DFT results

DFT (r2SCAN) run on La3(TeO6)(BO3) (P6_3, no. 173) finished: ε(0) = 14
DFT (r2SCAN) run on CaAlO(BO3) (Ccc2, no. 37) finished: ε(0) = 6
PBEsol+U run on AgZn(SO4)2 (C2/m, no. 12) finished: ε(0) = 12
r2SCAN and r2SCAN+rVV10 run on Cs2AgAuCl6 (I4/mmm) finished: ε(0) = 12